Calculated properties

YMoN$_2$ (Pnma), dilute F dopant by r2SCAN → N-site substitutional solution enthalpy of F -3.90 eV, enthalpy of solution of F substituting for N at the solubility limit 1.22 eV, ΔV per F-for-N substitution 3.1 Å³
Zr$_2$GaN (P6$_3$/mmc), dilute F dopant by r2SCAN → N-site substitutional solution enthalpy of F -2.06 eV, enthalpy of solution of F substituting for N at the solubility limit 2.85 eV, ΔV per F-for-N substitution 2.6 Å³
ordered Zr$_{0.125}$Ti$_{0.875}$N (Fm-3m), dilute F dopant by r2SCAN → N-site substitutional solution enthalpy of F -3.77 eV, enthalpy of solution of F substituting for N at the solubility limit 1.04 eV, ΔV per F-for-N substitution 5.1 Å³
Zr$_2$TiN$_3$ (Immm), dilute F dopant by r2SCAN → N-site substitutional solution enthalpy of F -3.28 eV, enthalpy of solution of F substituting for N at the solubility limit 1.53 eV, ΔV per F-for-N substitution 4.1 Å³
η-Ta$_2$N$_3$, dilute F dopant by r2SCAN → N-site substitutional solution enthalpy of F -3.67 eV, enthalpy of solution of F substituting for N at the solubility limit 0.15 eV, ΔV per F-for-N substitution 2.9 Å³